Computed values

Compound; Theory; Remark; Hopping barrier on the upper terrace [eV]; Hopping barrier along the step's foot [eV]; Barrier for descending the step by a hop, from its upper edge [eV]; Ehrlich-Schwoebel barrier by a hop (descent saddle less terrace saddle) [eV]; Barrier for descending the step by exchange, from its upper edge [eV]; Ehrlich-Schwoebel barrier by exchange (descent saddle less terrace saddle) [eV]
isolated Zr adatom at a close-packed step edge of Mo(110); r2SCAN+rVV10; "this method missed its lab check on barriers; the slab's magnetism may be an artefact"; 0.314; 0.461; 1.468; 1.566; 0.973; 1.071
isolated Sb adatom at a close-packed step edge of V(110); r2SCAN+rVV10; this method missed its lab check on barriers; 0.329; 0.455; 1.231; 1.057; 0.218; 0.043
a single Nb adatom at an A step (with a square microfacet) of Cu(111); RPBE; "the same calculation in r2SCAN+rVV10 missed its lab check on barriers; the adatom is metastable, as it's lower once it enters or rearranges the surface"; 0.053; 0.273; 0.860; 0.806; 0.109; 0.056
a single Mg adatom at an A step (with a square microfacet) of Mg(0001); RPBE; the same calculation in r2SCAN+rVV10 missed its lab check on barriers; 0.031; 0.220; 0.071; 0.019; 0.006; -0.046
adsorbed In monomer at a type-B step (triangular microfacet) on Hf(0001); r2SCAN+rVV10; "this method missed its lab check on barriers; the slab's magnetism may be an artefact"; 0.209; 0.400; 0.806; 0.637; 0.346; 0.178